{"formula": "Sn2SiGe3", "sg": "Imm2", "case": "+0.5% biaxial strain in the (001) plane", "xc": "DFT-LDA", "volume [Å³/atom]": 25.1}